| crystal | space group | case | theory | remark | result |
|---|---|---|---|---|---|
| tantalum carbide (TaC) | Fm-3m | Cr_i diffusion | r²SCAN | not checked against measurements | Em (3D) 1.29 eV; formation energy of the highest transition state for Cr migration, referenced to bulk Cr 8.62 eV |
| diffusion of the interstitial O in bulk NiSi2 | - | - | r²SCAN | this method missed its lab check | activation energy for migration 0.96 eV |
| titanium silicon carbide (Ti3SiC2) | P63/mmc | Os_i diffusion | r²SCAN | not checked against measurements | migration energy in the (001) plane 1.25 eV; upper limit on the migration energy for diffusion in all three dimensions 9.41 eV; formation energy of the highest transition state for Os migration, referenced to bulk Os 2.11 eV |
| AlCTa2 | P63/mmc | vacancy-mediated indium diffusion, substitutional on the Al site, paired with V_Al | PBEsol on r2SCAN geometries | not checked against measurements; activation energies built on it missed their lab check | migration energy in the (001) plane 0.68 eV; energy of the highest solute–vacancy exchange transition state above the lowest-energy solute–vacancy pair 0.59 eV |
| adatom of tungsten on the C11b WSi2(101) surface with silicon as the topmost layer | - | non-reconstructed surface, lowest-γ termination | GGA-PBEsol | the same calculation in r2SCAN missed its lab check on pure metals' adatoms; a lower path may exist; this ideal face wouldn't be stable in equilibrium | migration energy barrier transverse to [010] 1.97 eV |
| diffusion of the Co vacancy along the Σ5 (310)[001] symmetric tilt grain boundary in fluorite CoSi2 | - | - | RPBE | not checked against measurements | barrier height for diffusive migration along [001] 2.14 eV; excess migration barrier over bulk for the easiest direction -0.17 eV; migration barrier in the easiest direction minus the bulk's, plus the segregation energy -1.24 eV |
| diffusion of the interstitial B along the Σ5 (210)[001] symmetric tilt grain boundary in L12 Al3Sc | - | - | GGA-PBEsol | not checked against measurements | barrier height for diffusive migration along [001] 0.75 eV; barrier height for diffusive migration along [1-20] 1.26 eV; excess migration barrier over bulk for the easiest direction -0.89 eV; migration barrier in the easiest direction minus the bulk's, plus the segregation energy -1.85 eV |
| rhodium silicide (RhSi) | Pnma | vacancy-mediated gold diffusion, replacing rhodium, paired with a rhodium vacancy, b the shortest and c the longest axis | r²SCAN | not checked against measurements; an upper bound; activation energies built on it missed their lab check | energy barrier for migration parallel to [010] 3.15 eV; upper bound on Em for in-plane migration in (001) 3.28 eV; energy of the highest solute–vacancy exchange transition state above the lowest-energy solute–vacancy pair 2.68 eV |
| RuTi | Pm-3m | vacancy-mediated palladium diffusion, substitutional on the Ru site, paired with V_Ru | RPBE on r2SCAN geometries | not checked against measurements; an upper bound; activation energies built on it missed their lab check | Em (3D) 3.78 eV; energy of the highest solute–vacancy exchange transition state above the lowest-energy solute–vacancy pair 3.36 eV |
| NiSi | Pnma | Ir migration by the interstitial mechanism, axes b < a < c | RPBE on r2SCAN geometries | not checked against measurements | energy barrier for migration parallel to [010] 2.92 eV; upper bound on Em for in-plane migration in (001) 3.20 eV; upper limit on the migration energy for diffusion in all three dimensions 3.21 eV; formation energy of the highest transition state for Ir migration, referenced to bulk Ir 3.08 eV; energy of the true interstitial relative to the lowest-energy configuration, in which it occupies a host site 1.83 eV; interstitial migration energy Em along a path that never takes a substitutional site 1.57 eV |
| ditungsten carbide (W2C) | P-31m | vacancy-mediated palladium diffusion, substitutional on the W site, paired with V_W | optB86b-vdW on r2SCAN geometries | not checked against measurements; activation energies built on it missed their lab check | energy barrier for migration parallel to [001] 2.94 eV; upper limit on the migration energy for diffusion in all three dimensions 3.24 eV; energy of the highest solute–vacancy exchange transition state above the lowest-energy solute–vacancy pair 1.37 eV |
| CNTi2 | I41/amd | vacancy-mediated lanthanum diffusion, ordered compound, not a random alloy, X_Ti–V_Ti pair (X = migrating atom) | r²SCAN | not checked against measurements; activation energies built on it missed their lab check | migration energy in the (001) plane 4.37 eV; upper limit on the migration energy for diffusion in all three dimensions 4.53 eV; energy of the highest solute–vacancy exchange transition state above the lowest-energy solute–vacancy pair 2.40 eV |